We ran DFT (r2SCAN) on Br<sub>i</sub> migration in Ta (Im-3m) (at the highest saddle for diffusion in three dimensions, Br next to 8 Ta) and found that its Bader charge on Br is -1.06 e and its QTAIM atomic basin volume of Br is 17.6 Å³.
We ran DFT (r2SCAN) on an added bromine atom in amorphous Ta<sub>2</sub>N (in one cell, at the most stable site, with nearby atoms Ta 2.50, Ta 2.74, Ta 2.75, N 2.87, N 2.87, Ta 2.90, Ta 2.91, Ta 2.92 Å away) (remark: a most stable site has a host atom moved to another place, and a lower one may have been missed; a learned potential made the glass) and found that its Br Bader charge is -0.69 e, its rough estimate of the partial volume of bromine is 21.2 Å³ and its largest single-atom displacement in the host matrix (species: N) is 2.83 Å.
When a Br atom (in Br3Sn; bonded to Sn) of the adsorbed product of the step O-H* + SnBr4 → O-SnBr3* + HBr on hydroxylated wurtzite ZnO(0001) (5.6 bridging OH/nm²) (coverage 0.92 per nm²) is calculated with r2SCAN on r2SCAN+rVV10 geometries (remark: the slab has an unscreened polarization field; the product may have lower forms), the ground-state Bader charge of Br is -0.46 e.
We ran DFT (r2SCAN) on Br<sub>i</sub> migration in Al<sub>3</sub>Sc (Pm-3m) (at rest Br takes a site of Al and pushes that atom out, at the highest saddle for diffusion in three dimensions, Br next to 3 Al and 2 Sc, host Al displaced off the lattice sites) and found that its Bader charge on Br is -1.35 e and its QTAIM atomic basin volume of Br is 22.2 Å³.
When a Br atom (bonded to Si) of intact adsorbed SiBr4 on bare Ru(0001) slab (coverage 0.99 per nm²) is calculated with r2SCAN on r2SCAN+rVV10 geometries (remark: at best metastable, as a reacted form is lower), the ground-state Bader charge of Br is -0.63 e.